PET-MAD-S 1.6 (machine-learned potential) predicts that ScTiB4 [P6/mmm] has an elastic stiffness constant C44 of 196.2 GPa, a VRH Poisson's ratio of 0.102, a polycrystalline longitudinal sound velocity of 10.57 km/s, a shear sound speed (polycrystalline) of 7.033 km/s and an elastic Debye temperature θ_D of 1093 K. Experiment gives Sc0.5Ti0.5B2 (alloy, P6/mmm) a Debye temperature of 1060 K (calorimetric). HSEsol+SOC predicts that In3AlSb2As2 [C2] has a theoretical minimum direct band gap of 0.701 eV and a m_h* (harmonic average over directions) of 0.094 m_e. HSE gives PbGe4Si [P3m1] (remark: doubtful: it includes the strain energy of another functional's geometry) a formation energy from the elements of 0.2 eV per atom. GGA-PBEsol predicts that ErFe2Si2 [I4/mmm] (-2% biaxial strain in the (001) plane) has a spin polarization near E_F of -77.56 %, a largest local magnetic moment (spin contribution) of 2.629 μB and a mean in-plane normal stress in the tension-positive convention of -3.850 GPa. GGA-PBEsol gives TiNb5 [Cmmm] (at 10 GPa) (remark: without LO-TO splitting) a highest-frequency Γ mode without LO–TO splitting of 242 cm^-1. r²SCAN gives Nowotny–Juza LiZnAs a formation energy from the elements of -0.6 eV per atom. EV93 gives GaSbSe4 [P-42c] a conduction-band effective mass of 1.51 m_e. HSE06+D3(BJ) predicts that YLu2F3Br6 [C2/m] (remark: doubtful) has a m_h* (harmonic average over directions) of 1.266 m_e. GGA-PBEsol gives Mo3Rh2Co [P-6m2] a K_0 of 280 GPa. PBEsol+D3(BJ) predicts that Cs2NaLiTeSe [I212121] has a formation energy from the elements of -1.1 eV per atom. r²SCAN gives PbSi4C5 [I-4] a density ρ of 5.453 g cm⁻³, an average nearest-neighbour interatomic distance of 1.922 angstrom, a lattice parameter a of 7.136 angstrom, a cell length c of 4.540 angstrom and an average of the 4 shortest interatomic distances from the Pb site of 2.227 angstrom. rMS-RPBEl predicts that ordered LaSb0.5As0.5 [R-3m] has a theoretical E_gap of 0.0 eV.